{"formula": "YGaO2Se", "sg": "P4mm", "xc": "DFT-LDA", "remark": "doubtful", "hole mass (harmonic mean over directions) [m_e]": 0.581}
{"formula": "PbSi5C6", "sg": "P-4m2", "xc": "r2SCAN meta-GGA", "remark": "doubtful", "hole mass (harmonic mean over directions) [m_e]": 0.841}
{"formula": "ordered KSbS0.5Se1.5", "sg": "P1", "xc": "DFT-LDA", "hole mass (harmonic mean over directions) [m_e]": 0.818, "shear modulus (Hill average) [GPa]": 9.99, "Young's modulus (Hill average) [GPa]": 25.76, "Poisson's ratio (Hill average)": 0.290, "longitudinal speed of sound in a polycrystal [km/s]": 2.847, "transverse speed of sound in a polycrystal [km/s]": 1.549}
{"formula": "TiCrSi3C5", "sg": "P3m1", "xc": "r2SCAN meta-GGA", "remark": "doubtful", "hole mass (harmonic mean over directions) [m_e]": 0.523}
{"formula": "YSAt", "sg": "P21/m", "xc": "HSE03", "remark": "doubtful", "hole mass (harmonic mean over directions) [m_e]": 0.548}
{"formula": "ScAgSeTe", "sg": "R-3m", "xc": "GGA-PBEsol", "hole mass (harmonic mean over directions) [m_e]": 0.681}
{"formula": "MgBeZn2Se4", "sg": "R3m", "xc": "GGA-PBEsol", "hole mass (harmonic mean over directions) [m_e]": 0.348, "shear modulus (Hill average) [GPa]": 25.66, "Young's modulus (Hill average) [GPa]": 67.64, "elastic constant C11 [GPa]": 100.6, "elastic constant C12 [GPa]": 42.93}
{"formula": "Sc2InYN4", "sg": "P4mm", "xc": "r2SCAN meta-GGA", "hole mass (harmonic mean over directions) [m_e]": 0.415}
{"formula": "PtBr2ClI", "sg": "C2/m", "xc": "r2SCAN+D3(BJ)", "hole mass (harmonic mean over directions) [m_e]": 1.339, "shear modulus (Hill average) [GPa]": 13.10, "Young's modulus (Hill average) [GPa]": 33.56, "highest zone-centre vibration of the computed cell [cm⁻¹]": 283.5, "energy of mixing from PtCl3I and PtBr3I in the C2/m structure [meV/atom]": 11.59, "Poisson's ratio (Hill average)": 0.281}
{"formula": "InAlSe2", "sg": "Cc", "xc": "PBEsol+D3(BJ)", "hole mass (harmonic mean over directions) [m_e]": 0.541}
{"formula": "BaLuAgSe3", "sg": "Cmcm", "xc": "r2SCAN meta-GGA", "hole mass (harmonic mean over directions) [m_e]": 0.451}
{"formula": "AlGa3TiO8", "sg": "Cm", "xc": "GGA-PBEsol", "hole mass (harmonic mean over directions) [m_e]": 2.943, "shear modulus (Hill average) [GPa]": 79.66, "Young's modulus (Hill average) [GPa]": 205.7, "highest zone-centre vibration of the computed cell [cm⁻¹]": 793.1, "energy of mixing from Ga4TiO8 and Al4TiO8 in the C2/m structure [meV/atom]": -1.739, "Poisson's ratio (Hill average)": 0.291}
{"formula": "AlAsSnSe", "sg": "P3m1", "xc": "GGA-PBEsol", "hole mass (harmonic mean over directions) [m_e]": 0.303}
{"formula": "ordered ZnS0.6Te0.4", "sg": "I-4m2", "xc": "DFT-LDA", "hole mass (harmonic mean over directions) [m_e]": 0.268}
{"formula": "Cs2CaBrClI2", "sg": "Immm", "xc": "DFT-LDA", "remark": "doubtful", "hole mass (harmonic mean over directions) [m_e]": 1.287}
{"formula": "Hf4Ir4BiSb3", "sg": "P-43m", "xc": "r2SCAN+rVV10", "hole mass (harmonic mean over directions) [m_e]": 0.248, "energy of mixing from HfIrSb and HfIrBi in the F-43m structure [meV/atom]": 2.333}
{"formula": "ordered LiAgSe0.75S0.25", "sg": "Cm", "xc": "r2SCAN meta-GGA", "hole mass (harmonic mean over directions) [m_e]": 0.335, "highest zone-centre vibration of the computed cell [cm⁻¹]": 393.7, "energy of mixing from LiAgS and LiAgSe in the Pmn21 structure [meV/atom]": 1.460}
{"formula": "Cs2KH6N3", "sg": "Cm", "xc": "revTPSS", "remark": "doubtful", "hole mass (harmonic mean over directions) [m_e]": 3.663}
{"formula": "HPbSeCl", "sg": "C2/m", "xc": "DFT-LDA", "hole mass (harmonic mean over directions) [m_e]": 0.681, "highest zone-centre vibration of the computed cell [cm⁻¹]": 2311}
{"formula": "AuScS2", "sg": "R-3m", "xc": "GGA-PBEsol", "hole mass (harmonic mean over directions) [m_e]": 0.387, "shear modulus (Hill average) [GPa]": 17.49, "Young's modulus (Hill average) [GPa]": 48.46, "elastic constant C11 [GPa]": 78.66, "elastic constant C12 [GPa]": 35.01}
{"formula": "Sr2SeF2", "sg": "I4/mmm", "xc": "r2SCAN meta-GGA", "remark": "doubtful", "hole mass (harmonic mean over directions) [m_e]": 0.887}
{"formula": "ordered Cd0.2Mg0.2Zn0.6S0.2Te0.8", "sg": "Cm", "xc": "GGA-PBEsol", "hole mass (harmonic mean over directions) [m_e]": 0.236, "shear modulus (Hill average) [GPa]": 19.48, "Young's modulus (Hill average) [GPa]": 51.53, "highest zone-centre vibration of the computed cell [cm⁻¹]": 302.1, "energy of mixing from CdZn4STe4 and CdMg4STe4 in the Imm2 structure [meV/atom]": 14.18, "Poisson's ratio (Hill average)": 0.323}
{"formula": "RbLi2Sb", "sg": "R-3m", "xc": "mBEEF", "hole mass (harmonic mean over directions) [m_e]": 0.370}
{"formula": "LiZnSH", "sg": "R-3m", "xc": "MS0", "hole mass (harmonic mean over directions) [m_e]": 0.666}